| Compound | Symmetry | Case | Method | Remark | Result |
|---|---|---|---|---|---|
| Cd₆S₅Te | P1 | - | r²SCAN | doubtful | harmonic mean of the directional hole effective masses 0.400 mₑ |
| SnMoO₅ | Pmc2₁ | - | r²SCAN | doubtful | harmonic mean of the directional hole effective masses 4.323 mₑ |
| Be3ZnS2Te2 | R3m | - | r²SCAN | - | harmonic mean of the directional hole effective masses 0.356 mₑ; Hill shear modulus 43.84 GPa; Hill Young's modulus EH 108.8 GPa; elastic stiffness coefficient c11 133.2 GPa; elastic stiffness coefficient c12 41.88 GPa |
| SnSSe | - | sheet | GGA-PBEsol | - | harmonic mean of the directional hole effective masses 0.340 mₑ |
| ZrSSe | C2/m | nanosheet, 1 layer | rev-vdW-DF2 | - | harmonic mean of the directional hole effective masses 0.209 mₑ |
| BiSbSeTe₂ | - | nanosheet | PBE+D3(BJ) | - | harmonic mean of the directional hole effective masses 0.568 mₑ |
| Al₄Sb₃As | P4̄3m | - | GGA-PBEsol | - | harmonic mean of the directional hole effective masses 0.176 mₑ; Hill shear modulus 30.91 GPa; Hill Young's modulus EH 78.67 GPa; frequency of the highest optical mode at Γ in the computed cell 348.8 cm⁻¹; alloy formation enthalpy from the F4̄3m parent compounds AlSb and AlAs 23.06 meV atom⁻¹ |
| Si₂Se₃S | C2 | - | GGA-PBEsol | - | harmonic mean of the directional hole effective masses 0.881 mₑ; alloy formation enthalpy from the I4̄2d parent compounds SiS₂ and SiSe₂ 4.258 meV atom⁻¹ |
| Mg₅Cd₂Se₇ | Immm | - | r²SCAN | doubtful | harmonic mean of the directional hole effective masses 0.892 mₑ |
| Sc₂InAlGaN₅ | Cm | - | vdW-DF-cx | - | harmonic mean of the directional hole effective masses 0.485 mₑ |
| Sc₃InN₄ | C2/m | - | GGA-PBE | - | harmonic mean of the directional hole effective masses 0.432 mₑ |
| Cs₄NaLi₃Si₂O₈ | P1 | - | GGA-PBE | doubtful | harmonic mean of the directional hole effective masses 4.517 mₑ |